{"formula": "AsNbO5", "sg": "No. 33", "xc": "r²SCAN", "density [g/cm^3]": 3.83, "cohesive energy [eV/atom]": 5.46}
{"formula": "TiCoRu2Al2", "sg": "P3m1", "xc": "r²SCAN", "remark": "the magnetic order is undecided", "total magnetic moment per atom [μB/atom]": 0.00}
{"formula": "Os10Sc5Ta3Zr2", "sg": "No. 139", "case": "(103) surface plane", "xc": "r²SCAN", "surface energy γ [J/m²]": 3.01}
{"formula": "Ga2MgP4Si", "sg": "No. 121", "case": "(102) surface plane, slab: large", "xc": "the study of adsorption in HSE06 (starting from r²SCAN's structures)", "E_ad of H using HSE06 [eV]": -0.18}